[r2SCAN] YAgPb (space group P-62m, No. 189): ε_2 at 3 eV excluding the intraband (Drude) term = 17, ε_2 at 5 eV excluding the intraband (Drude) term = 7.1
[r2SCAN] CaCuZn₄ (space group Pmma, No. 51): ε_2 at 0.5 eV excluding the intraband (Drude) term = 100, ε_2 at 0.75 eV excluding the intraband (Drude) term = 59, ε_2 at 1 eV excluding the intraband (Drude) term = 37, ε_2 at 1.25 eV excluding the intraband (Drude) term = 28, ε_2 at 1.5 eV excluding the intraband (Drude) term = 21, ε_2 at 2 eV excluding the intraband (Drude) term = 15
[r2SCAN] Nb4BC2 (space group Cmcm): ε_2 at 0.5 eV excluding the intraband (Drude) term = 55, ε_2 at 0.75 eV excluding the intraband (Drude) term = 44, ε_2 at 1 eV excluding the intraband (Drude) term = 43, ε_2 at 1.25 eV excluding the intraband (Drude) term = 37, ε_2 at 1.5 eV excluding the intraband (Drude) term = 36, ε_2 at 2 eV excluding the intraband (Drude) term = 23
[r²SCAN+rVV10] SrCaPtAl (space group R3m, No. 160): ε_2 at 0.5 eV excluding the intraband (Drude) term = 94, ε_2 at 0.75 eV excluding the intraband (Drude) term = 23, ε_2 at 1 eV excluding the intraband (Drude) term = 10, ε_2 at 1.25 eV excluding the intraband (Drude) term = 9.8, ε_2 at 1.5 eV excluding the intraband (Drude) term = 8.9, ε_2 at 2 eV excluding the intraband (Drude) term = 6.9